| Formula | Space group | System | Method | Result |
|---|---|---|---|---|
| O₆SbTiY | P3̄1c | - | DFT-r2SCAN | effective mass of electrons in the (001) plane 1.2 m_e; c-axis electron effective mass 48 m_e |
| CaMnO₈P₂ | C2/m | - | r2SCAN+U | T_ord (mean field) 17 K; Weiss temperature -18 K; spin-wave bandwidth 3.1 meV; largest spin-wave velocity 2.3 km/s |
| CuIn₂Nb | P4/mmm | - | DFT-r2SCAN | average interband contribution to Im(ε) in the 800–2500 nm range 13 |
| F₈Ge₂Ti | C2/m | - | DFT-HSE06 | calculated minimum direct energy gap 3.87 eV; bandgap calculated with spin–orbit coupling (SOC) 3.82 eV |
| Co₄HfZr | F4̄3m | - | DFT-r2SCAN | B0 175 GPa |
| orthorhombic SnTi₃ | - | - | DFT-r2SCAN | D(EF) 0.71 per eV per atom |
| In₈Sb | I4/mmm | - | DFT-r2SCAN | unscreened free-carrier plasma energy ħω_p 7.42 eV; lowest principal unscreened plasma frequency 7.28 eV; lowest plasmon energy ħω_pl 11.39 eV; Q_LSP (−ε′/ε″) at 633 nm 1.7; total solar absorptance of an opaque surface 14 %; daylight transmittance of a 10 nm film 14 % |
| Ca₂In₆Mg | P3̄m1 | - | DFT-r2SCAN | atomic volume 26.4 A^3/atom |
| Ag₃F₆Ge | Pnnm | - | DFT-r2SCAN | interband ε2 at 0.5 eV 0.07; interband ε2 at 0.75 eV 0.02; interband ε2 at 1 eV 0.01; interband ε2 at 1.25 eV 0.00; interband ε2 at 1.5 eV 0.00; interband ε2 at 2 eV 0.21 |
| Fe₄Ga₃GeRu₈ | R3̄m | 99Ru Mössbauer effect | DFT-r2SCAN | average isomer shift relative to Ru metal -0.42 mm/s |
| As₅Ba₈S | I4̄ | - | r2SCAN+rVV10 | principal component of the electric field gradient at the sulfur site 1.70 ×10²¹ V/m²; EFG asymmetry parameter η at the S site 0.00; size of the S NMR quadrupolar coupling CQ 2.85 MHz; maximum sulfur nuclear quadrupole resonance (NQR) frequency 1.42 MHz |
| AsNbOY | P4/nmm | - | DFT-r2SCAN | Y 4d projected DOS at the Fermi level (states/eV per Y atom) 0.060; Nb 4d projected DOS at the Fermi level (states/eV per Nb atom) 1.14; As 4s projected DOS at the Fermi level (states/eV per As atom) 0.021; As 4p projected DOS at the Fermi level (states/eV per As atom) 0.30; O 2p projected DOS at the Fermi level (states/eV per O atom) 0.042 |
| Fe₂NiPt | Pmmm | - | DFT-HSE06 | calculated VBM–CBM gap 0.00 eV |
| Au₃Ti₂Zn₃ | R3m | - | DFT-r2SCAN | Ti 3d orbital occupancy per atom 3.2; occupied Ti 3d band centre relative to EF -2.04 eV; Au 5d orbital occupancy per atom 9.6; occupied Au 5d band centre relative to EF -5.39 eV; Zn 3d orbital occupancy per atom 10; occupied Zn 3d band centre relative to EF -7.74 eV |
| IrNb₂Ta₃ | Cmmm | - | DFT-r2SCAN | ΔEf -0.32 eV atom⁻¹ |
| Ti2Pd2AlSb | I-42d | - | DFT-r2SCAN | size of the Al NMR quadrupolar coupling CQ 0.841 MHz; maximum aluminum nuclear quadrupole resonance (NQR) frequency 0.252 MHz; principal component of the electric field gradient at the antimony site 1.17 ×10²¹ V/m²; EFG asymmetry parameter η at the Sb site 0.00; size of the Sb NMR quadrupolar coupling CQ 15.4 MHz; maximum antimony nuclear quadrupole resonance (NQR) frequency 4.61 MHz |
| I₆KNp | C2/m | - | r2SCAN+rVV10 | hole density-of-states effective mass 2.6 m_e; valence band effective density of states Nv at 300 K 1.1e+20 cm^-3; energy separation to the next valence band of the same spin 0.07 eV |
| AuHfPd₂ | P4/mmm | - | DFT-r2SCAN | principal component of the electric field gradient at the hafnium site 10.8 ×10²¹ V/m²; EFG asymmetry parameter η at the Hf site 0.00; size of the Hf NMR quadrupolar coupling CQ 879 MHz; maximum hafnium nuclear quadrupole resonance (NQR) frequency 188 MHz; principal component of the electric field gradient at the palladium site -6.43 ×10²¹ V/m²; EFG asymmetry parameter η at the Pd site 0.00 |
| Pd₆S | P3̄1c | - | DFT-r2SCAN | mean atoms-in-molecules (AIM) charge on Pd 0.03 e; mean atoms-in-molecules (AIM) charge on S -0.16 e |
| Cd₃Nb | Pm3̄m | - | DFT-r2SCAN | D(EF) 0.40 per eV per atom |
| Ba₂IrKO₄ | I4/mmm | - | DFT-r2SCAN | ⟨V_Bader⟩(K) 17.0 Å³; ⟨V_Bader⟩(Ba) 23.8 Å³; ⟨V_Bader⟩(Ir) 20.8 Å³; ⟨V_Bader⟩(O) 14.3 Å³ |
| Cs3KNa2As2 | P3m1 | - | DFT-HSE06 | calculated VBM–CBM gap 0.87 eV |
| ClF₃Sn₂ | P2₁3 | - | DFT-r2SCAN | ΔEf -2.12 eV atom⁻¹ |
| fergusonite LuNbO4 | C2/c | - | r2SCAN shifted to the HSE06 gap | index of refraction for b-polarized light (589 nm) 2.12; refractive index n for 589 nm light polarised nearly normal to the b–c plane 2.16; refractive index at 589 nm at 7° to the c axis 2.25 |